First-principles data

Task: estimate the PBE result for triclinic ordered MgSi0.75Ge0.25N2 [P1, triclinic].
Answer: electron band mass 0.32 m_0